Computed values

Q: What does r²SCAN give for La2NiRu (space group Amm2)?
A: The unscreened plasma energy of free electrons is 2.48 eV, the least unscreened plasma energy over polarisations is 1.77 eV, the lowest plasmon is 10.18 eV, the plasmonic quality −ε1/ε2 at 633 nm is 0.15, the sunlight absorbed by an opaque piece is 38 % and the daylight through a 10 nm film is 17 %.

Q: What does r²SCAN give for SrPt2AlSi (space group I-4m2, no. 119)?
A: The unscreened plasma energy of free electrons is 5.66 eV, the least unscreened plasma energy over polarisations is 3.36 eV, the lowest plasmon is 15.27 eV, the plasmonic quality −ε1/ε2 at 633 nm is 1.0, the sunlight absorbed by an opaque piece is 31 % and the daylight through a 10 nm film is 33 %.

Q: What does r²SCAN give for Y4PSe3 (space group Cmmm)?
A: The unscreened plasma energy of free electrons is 3.93 eV, the least unscreened plasma energy over polarisations is 3.54 eV, the lowest plasmon is 2.26 eV, the width of clear window above plasmon is 0.00 eV, the plasmonic quality −ε1/ε2 at 633 nm is 0.77 and the sunlight absorbed by an opaque piece is 47 %.

Task: estimate the r²SCAN result for Mn6CoRh (space group P4/mmm, no. 123).
Answer: unscreened plasma energy of free electrons 3.12 eV, least unscreened plasma energy over polarisations 3.02 eV, lowest plasmon 12.19 eV, sunlight absorbed by an opaque piece 42 %, daylight through a 10 nm film 15 % and width of hyperbolic range 0.00 eV